DFT results

Cd2PbSe4Zn (Pm), -2.4% (001) biaxial strain by r2SCAN => calculated smallest direct gap 1.659 eV
Cl2FTb (C2/c) by TASK => magnetic moment 1.50 μB/atom
F2O2SbY (P-4m2) by mBJ => calculated smallest direct gap 3.602 eV
Al2Ga2P3Sb (R3m) by LDA => formation energy -0.33 eV/atom
BrI5KNa2Y (P1) by LDA (remark: doubtful: it includes the strain energy of another functional's geometry) => formation energy -1.71 eV/atom
AlGaGe2Ta8 (P422) by HSE12s => calculated band gap 0.00 eV
Ge5Si3Sn2 (R3m), [0001]–[1-100] shear strain: +2.25% by HSE06 => calculated band gap 0.37 eV
CaPtZn2 (P4/mmm) by WC (remark: doubtful) => mean Fermi velocity 7.593 10⁵ m/s
CsCl-type RuV by LDA+SOC => density of states within about 0.2 eV of the Fermi level 1.662 states/eV per atom
MgHg2ZnTeS3 (Cm) by r2SCAN => formation energy -0.68 eV/atom
Nb2ReS8Zr (P3m1), -1.6% (0001) biaxial strain by v2-sregTM (remark: doubtful) => spin polarisation near the Fermi level 2.22 %
AtBaH (P4/nmm) by PBEsol => calculated band gap 2.38 eV
AgPdZr4 (I422) by r2SCAN => lowest optical phonon at the zone centre (negative if imaginary) 99.71 cm⁻¹
Al2Cd2Ga (P2/m) by PBEsol => formation energy 0.15 eV/atom
AgRh2Zn3 (Cmmm) by revTPSS => calculated band gap 0.00 eV
Mg2Nb2Se7 (C2/m) by r2SCAN => lowest optical phonon at the zone centre (negative if imaginary) -110.8 cm⁻¹
Pb2Sn2SSe3 (Pmm2), -1.5% uniaxial strain along [010] by BEEF-vdW => volume 29.2 Å³/atom
Cr4Pd (Fmmm) by HSE03 => volume 12.0 Å³/atom
BaCu2AlS4 (I-42m) by r2SCAN => density of states within about 0.2 eV of the Fermi level 0.486 states/eV per atom
Hg8SeTe7 (P3m1) by PET-OMat-S (machine-learned potential) (remark: without LO-TO splitting) => highest zone-center phonon 148 cm-1
NiRuW2 (Pmm2), +2% uniaxial deformation along [001], cell otherwise fixed by HSE06 => calculated band gap 0.00 eV
Ba4Se3Te (Pmmm) by optB88-vdW (remark: doubtful) => electron effective mass 0.40 m_e
TiPtRu2 (P4/mmm) by r2SCAN => density of states within about 0.2 eV of the Fermi level 0.986 states/eV per atom, mean Fermi velocity 4.248 10⁵ m/s, Drude plasma energy (mean over directions) 6.478 eV, Drude plasma energy (in the basal plane) 6.680 eV, Drude plasma energy (along c) 6.054 eV, resistivity times mean free path, ρλ (mean over directions) 6.066 10⁻¹⁶ Ω m²
AlIn3O12Sc4 (P-1) by HSE06 => highest zone-centre vibration of the computed cell 686.1 cm⁻¹
CGaLa3 (Pm-3m), in the unit cell of Gd3GaC by HSE06 => calculated band gap 0.00 eV
NiPdSi2 (Pmm2) by PET-OMat-S (machine-learned potential) => volume 13.0 Å³/atom
MoO6Zn3 (R3), +2% (0001) biaxial strain by PBEsol (remark: without LO-TO splitting) => highest zone-center phonon 849 cm-1
BaPdZnAs2 (I-4m2) by MS-B86bl => formation energy -0.69 eV/atom
Ni2RhZn3 (P4/mmm) by r2SCAN => lattice constant a 2.925 Å, lattice constant c 8.521 Å, density 9.482 g/cm³, mean distance to the nearest neighbour 2.495 Å
LiLuNiSn (F-43m), -2% biaxial strain in the (001) plane by LDA (remark: without LO-TO splitting) => highest zone-center phonon 408 cm-1
F6NiRh (R-3) by r2SCAN (remark: without LO-TO splitting) => highest zone-center phonon 566 cm-1
AlInN4Sc2 (P4mm), +1.5% (001) biaxial strain by HSE06 => volume 11.2 Å³/atom